Simulation summary

When Fe in an interstitial position in diamond cubic Si (charge 0, spin 1, about Td symmetry, nucleus: Fe with 10 Si at 2.39 to 2.74 Å, part of the defect and with the most spin) is calculated with PBEsol on HSE06 geometries, the spin density integrated over the atom's Voronoi cell is 1.862 electrons.